Simulation summary

MVS run on F6MgSn in P-31c finished: calculated direct band gap = 6.460 eV
HSEsol+SOC run on PPbPt5 in P4/mmm, biaxially strained by -2.4% in the (110) plane finished: calculated bandgap energy = 0.00 eV